With r²SCAN, we obtain for La2Au3Ga [Imm2] a total DOS at the Fermi energy calculated with SOC of 0.72 per eV per atom.
Calculations on (NH4)2InF5 [C2/c] with r2SCAN+rVV10 yield a N–H nearest-neighbor distance of 1.03 angstrom, a H–F nearest-neighbor distance of 1.71 angstrom and an In–F nearest-neighbor distance of 2.06 angstrom.
With r²SCAN, we obtain for Y4GaSn [C2/c] a tin 5s occupation number per atom of 1.4, a centre of gravity of the occupied Sn 5s states with respect to the Fermi energy of -7.47 eV, a tin 5p occupation number per atom of 3.2 and a centre of gravity of the occupied Sn 5p states with respect to the Fermi energy of -2.13 eV.
Calculations on Au2ZrSn [P4/mmm] with r²SCAN yield a 450 nm reflectance of 47 %, a 550 nm reflectance of 52 %, a 633 nm reflectance of 51 % and a 650 nm reflectance of 51 %.
With r²SCAN, we obtain for Li5CuS3 [C2/c] a Cu–S nearest-neighbor distance of 2.38 angstrom and a Li–S nearest-neighbor distance of 2.41 angstrom.
With r2SCAN+rVV10, we obtain for C4H4O3N2 [P-1] a nitrogen 2p occupation number per atom of 3.2 and a mean energy of the filled nitrogen 2p states measured from the valence band edge of -6.05 eV.
With r2SCAN+U, we obtain for Tl2PbNpF8 [I-4m2] a calculated E_gap of 2.2 eV.
With r²SCAN, we obtain for Ta2PtGa3 [P63/mmc] a Ta-site Vzz of -7.74 ×10²¹ V/m², a (Vxx − Vyy)/Vzz at the Ta site of 0.00, a magnitude of the Ta quadrupole coupling constant of 593 MHz, a position of the highest-frequency peak in the tantalum NQR spectrum of 127 MHz, a Ga-site Vzz of -4.07 ×10²¹ V/m² and a (Vxx − Vyy)/Vzz at the Ga site of 0.88.
Calculations on TiCu4Zn5 [P4/mmm] with r²SCAN yield a normalized volume derivative of the magnetic moment, (V/M)(dM/dV) of 1.09 and an inverse volume compressibility of 129 GPa.
With r²SCAN, we obtain for Ba3MgTiWO9 [P63mc] a hull distance of 10 meV per atom, a cohesive energy of the solid of 6.20 eV per atom, a mass per unit volume of 6.53 g/cm³ and a formation energy E_f calculated with spin–orbit coupling (SOC) of -3.129 eV per atom.
Calculations on ThH2S [Pmmn] with r²SCAN yield a thorium 6d occupation number per atom of 2.3, a thorium 5f occupation number per atom of 0.6, a mean energy of the filled thorium 5f states measured from the valence band edge of -1.84 eV, a hydrogen 1s occupation number per atom of 1.1, a mean energy of the filled hydrogen 1s states measured from the valence band edge of -2.98 eV and a sulfur 3p occupation number per atom of 4.5.
Calculations on ScCoCuSi2 [I-4m2] with r²SCAN yield a mean atomic volume of 14 A^3/atom.